{"formula": "Si(110) surface with each topmost Si atom bonded to one H atom", "case": "etch step (*Si)(*SiH)2Si• + COF2(g) → (*Si)(*SiH)2SiF + COF(g) (the dangling bond taking F from COF2), lateral cell size: 1.25 nm²", "xc": "rev-vdW-DF2//r2SCAN+rVV10", "remark": "not checked against measurements", "initial-state adsorption energy Ead (negative for binding) [eV]": -0.19, "reaction energy ΔEr (free reactants → free products) [eV]": -0.47, "E(adsorbed products) − E(separated reactants) [eV]": -0.64, "energy required to desorb the volatile reaction product [eV]": 0.17}
{"formula": "amorphous Ga2O3", "case": "Ga atom (bonded to 4 O; 3.77 Å from the defect) at an O vacancy holding one H (charge -1; as H on metal; the missing O was bonded to 3 Ga; nearest metals Ga at 1.4 Å, Ga at 1.7 Å, Ga at 2.1 Å, Ga at 3.1 Å and Ga at 3.5 Å)", "xc": "r²SCAN", "remark": "such values missed their lab check; a learned potential made the glass; metals trap two of the electrons", "⁷¹Ga quadrupole coupling constant (C_Q) [MHz]": -20.0, "quadrupolar asymmetry parameter ηQ": 0.11}
{"formula": "2H-AlN", "case": "defect pair of a substitutional C impurity at the N site and a substitutional C impurity at the N site, charge +1, spin 1/2, about Cs symmetry, nucleus: Al with 2 N at 1.82 Å and 2 C at 1.87 to 1.97 Å, 1.87 Å from the atom with the most spin", "xc": "HSE06", "remark": "this charge is never the stable one; the isotropic part lacks core polarization", "aluminum-27 A-tensor principal value closest to zero [MHz]": -11.4, "intermediate-magnitude principal component of A(²⁷Al) [MHz]": -13.1, "largest-magnitude principal value of the ²⁷Al hyperfine tensor [MHz]": -14.9}
{"formula": "melt-quenched amorphous InGaZnO4 (quench rate 3 K/ps)", "case": "Ga atom (bonded to 4 O; 3.92 Å from the defect) at an O vacancy holding one H (charge -1; as H on metal; the missing O was bonded to 2 In and 1 Zn; nearest metals In at 1.8 Å, In at 1.9 Å, Zn at 2.2 Å, Ga at 3.3 Å and Zn at 3.5 Å)", "xc": "LAK on r2SCAN geometries", "remark": "such values missed their lab check; a learned potential made the glass; it may ionize in a larger cell; metals trap two of the electrons, and in HSE06 such forms are almost never as stable as charge +1", "⁷¹Ga quadrupole coupling constant (C_Q) [MHz]": 12.1}